DFT results

The (11-20) face of NaIBr2 [P6_3/mmc, hexagonal] (9.2-Å-thick slab) was studied in r²SCAN+D3(BJ), where its CBM depth below vacuum equals 4.5 eV.

A sheet of Sb2STe2 was studied in r2SCAN (remark: doubtful), where its CBM depth below vacuum equals 4.5 eV.

The (110) surface of zinc-blende BP [F-43m] (14.4 Å film) was studied in r²SCAN+rVV10, where its CBM depth below vacuum equals 5.1 eV.

Within LDA, the (010) face of wolframite-type gallium tantalate (16.7-Å-thick slab) is found to have a CBM depth below vacuum of 4.6 eV.

The (001) face of titanium diselenide [Fd-3m, cubic] (7.5-Å-thick slab) was studied in HISS, where its CBM depth below vacuum equals 5.3 eV.

The (010) face of WLa2N4 [Fddd, orthorhombic] (8.0-Å-thick slab) was studied in HISS, where its CBM depth below vacuum equals 3.0 eV.

A (010) thin film of In5P4Sb (~11 Å thick ({110} of the parent cubic lattice)) was studied in TASK, where its CBM depth below vacuum equals 3.6 eV.

Within PBEsol+D3(BJ), the (100) face of Ag2SbS3 [Imm2, orthorhombic] (9.2-Å-thick slab) is found to have a CBM depth below vacuum of 4.6 eV.

Within r2SCAN, the (10-10) surface of KCoCl3 [P63/mmc] (11.8 Å film) is found to have a CBM depth below vacuum of 3.9 eV.

Within HSE06, the (110) face of Sn2PbS2Se [Cmc2_1, orthorhombic] (17.0-Å-thick slab) (remark: doubtful: the cells may differ in a second way, such as a distortion that only some of them made, so their differences needn't come from the stated change) is found to have a CBM depth below vacuum of 3.3 eV.

The (110) face of cubic potassium hexafluorogermanate (11.6-Å-thick slab) was studied in LDA, where its CBM depth below vacuum equals 2.8 eV.

Within HSE06, the (100) surface of Ba2TiSe4 [I4/mmm] (9.8 Å film) is found to have a CBM depth below vacuum of 3.7 eV.

The (11-20) face of Ti2WSiC4 [P3m1, trigonal] (6.5-Å-thick slab) was studied in HSE06 (remark: doubtful: this k-mesh is coarse for a metal), where its CBM depth below vacuum equals 3.5 eV.

Within HSE06+D3, a 2D sheet of Hf2Se3Te [Pm, monoclinic] (2 ML) is found to have a CBM depth below vacuum of 4.8 eV.

The (11-20) face of Al2BPAs2 [P3m1, trigonal] (9.4-Å-thick slab) was studied in HISS+SOC, where its CBM depth below vacuum equals 4.3 eV.

Within PBEsol, the (110) face of Sn4CdTe5 [I4, tetragonal] (13.9-Å-thick slab) is found to have a CBM depth below vacuum of 4.1 eV.

Within HSE06, the (001) surface of YTiF6 [Fm-3m] (8.2 Å film) is found to have a CBM depth below vacuum of 2.7 eV.

Within BEEF-vdW, the (100) face of Zn5S4Te [I-4, tetragonal] (17.4-Å-thick slab) is found to have a CBM depth below vacuum of 4.4 eV.

The (001) face of germanium dioxide [Pnma, orthorhombic] (12.2-Å-thick slab) was studied in PBEsol, where its CBM depth below vacuum equals 6.7 eV.

Within HSE06, the (001) surface of YSc2N3 [P4/nmm] (13.8 Å film) is found to have a CBM depth below vacuum of 2.1 eV.

The (11-20) face of LaNa3Cl6 [R-3, rhombohedral] (14.0-Å-thick slab) was studied in HSE06, where its CBM depth below vacuum equals 2.1 eV.

The (10-10) face of Zn2BeSTe2 [P6_3mc, hexagonal] (10.4-Å-thick slab) was studied in HSE12+SOC, where its CBM depth below vacuum equals 3.1 eV.

Within LDA, the (001) face of ZrMgN2 [Pnma, orthorhombic] (11.1-Å-thick slab) is found to have a CBM depth below vacuum of 2.3 eV.

Within PBEsol, a (110) thin film of hafnium oxide (thickness t ≈ 11 Å) is found to have a CBM depth below vacuum of 1.8 eV.

Within HSE06, the (11-20) surface of Rb2LiCoCl6 [P-3m1] (6.8 Å film) is found to have a CBM depth below vacuum of 3.8 eV.

Within HISS+SOC, the (100) face of bismuth trifluoride [Cmcm, orthorhombic] (9.5-Å-thick slab) is found to have a CBM depth below vacuum of 2.7 eV.

Within HLE16, a 2D sheet of Pd2GeO6 [C2/m, monoclinic] (1L) is found to have a CBM depth below vacuum of 8.6 eV.

A neutral C vacancy in a sheet of NiCuC4N4 (20-atom cell) was studied in PBEsol, where its CBM depth below vacuum equals 5.9 eV.

Within r²SCAN+D4, a 2D sheet of CaS2C2O6F6 [R-3, rhombohedral] (2 ML) is found to have a CBM depth below vacuum of 1.0 eV.

The (010) surface of TiGa2F8 [C2/m] (10.3 Å film) was studied in HISS+SOC, where its CBM depth below vacuum equals 5.1 eV.

Within PBEsol, the (10-11) face of Ca2BaP2 [P-3m1, trigonal] (10.8-Å-thick slab) is found to have a CBM depth below vacuum of 1.9 eV.

A 2D sheet of titanium disulfide [C2/m, monoclinic] (4 ML) was studied in HSE06+D3(BJ) (remark: doubtful: this k-mesh is coarse for a metal), where its CBM depth below vacuum equals 5.7 eV.